DFT results

Crystal & Space group & Theory & Result \\
\hline
lanthanum(III) phosphate (LaPO$_4$) & I4$_1$/a & r2SCAN shifted to the HSE06 gap & onset of direct absorption at 1 per μm 7.00 eV; theoretical onset above band gap 0.13 eV; onset of direct absorption at 10 per μm 7.21 eV; direct absorption at 589 nm 0.00 per μm; efficiency of an ideal solar cell 0.5 μm thick by direct absorption 0.0 % \\
Tl3LaNp2S6 & C2/m & r2SCAN+rVV10 & field gradient Vzz (La) 6.62 ×10²¹ V/m²; field gradient's asymmetry (La) 0.12; quadrupole coupling size (La) 33.0 MHz; highest NQR line (La) 7.06 MHz \\